With HSE06, we obtain for AgCdAlTe3 (P-4) a calculated electronic band gap of 1.74 eV.
Calculations on VTa$_7$Ag$_4$F$_{48}$ (P1, No. 1) with r2SCAN+D4 yield a calculated electronic band gap of 1.30 eV.
With HSE06, we obtain for vacancy-ordered double perovskite thallium zirconium chloride (Fm-3m, No. 225) a calculated electronic band gap of 4.52 eV.
With r2SCANh, we obtain for Ti$_4$SrBa$_3$O$_{12}$ (R3m, No. 160) (nonmagnetic calculation) a calculated electronic band gap of 3.62 eV.